At the revTPSS level, MgFePt2 [P4/mmm] shows a magnetic moment per atom of 0.89 Bohr magnetons per atom.
According to PBEsol, In₇P₃As₃Sb [R3m, No. 160] has a cell volume per atom of 27.8 Å3/atom.
At the PET-OMat-S (machine-learned potential) level, Sb₃Se₂ [R-3m, No. 166] shows a cell volume per atom of 28.2 Å3/atom.
According to HISS, CoPdNi₄ [P3m1, No. 156] (remark: doubtful: the cell isn't fully relaxed) has a calculated band gap of 0.00 eV.
According to OFR2, MoSi₂C₃ [P3m1, No. 156] has a calculated band gap of 0.00 eV.
According to TASK, NaLiAgSb [F-43m, No. 216] has a calculated minimum vertical band gap of 1.198 eV.
According to HSE06, NaRhS2 [R-3m] has a calculated minimum vertical band gap of 1.841 eV.
According to PET-OMAD-S (machine-learned potential), Sr₃PdAs₄ [Immm, No. 71] (remark: without LO-TO splitting) has a highest phonon wavenumber at q = 0 (without LO–TO splitting) of 250 1/cm.